According to r2SCAN+U, HgAlCrF5 (Imma, orthorhombic) has a ΔEf of -2.91 eV per atom.

At the HSEsol level, RbAlSe2 (C2/c, monoclinic) shows a ΔEf of -1.30 eV per atom.

At the r2SCANh level, Li5CuSe3 (P3m1, trigonal) shows a ΔEf of -1.24 eV per atom.

At the r2SCAN level, K3ErO3 (C2/m, monoclinic) shows a ΔEf of -2.16 eV per atom.

At the r2SCAN level, Pb2PtO6 (Pnnm) (no spin) shows a ΔEf of -0.82 eV per atom.

At the r2SCAN level, LiCaMn6O8 (Fm-3m) shows a ΔEf of -2.06 eV per atom.

According to r2SCAN+rVV10, Ag8Ge (I4/mmm) has a ΔEf of 0.06 eV per atom.

According to r2SCAN+D4, NbI2Cl (C2/m) has a ΔEf of -0.93 eV per atom.